compound; symmetry; method; polycrystalline longitudinal sound velocity [km s⁻¹]; transverse elastic wave velocity v_t of the polycrystalline material [km s⁻¹]; Debye characteristic temperature from elastic data [K]
La3GaO6; Cmc21; r2SCAN, from the elastic constants; 5.53; 2.77; 367
Cu2MgSnTe4; I-42m; r2SCAN+rVV10, from the elastic constants; 3.72; 1.88; 201
CuScSe2; C2/m; r2SCAN+rVV10, from the elastic constants; 4.57; 2.54; 306
Mg2RuO4; P4_122; r2SCAN, from the elastic constants; 7.35; 3.79; 568
Zn5Se4S; R3m; r2SCAN+D3, from the elastic constants; 4.65; 2.46; 290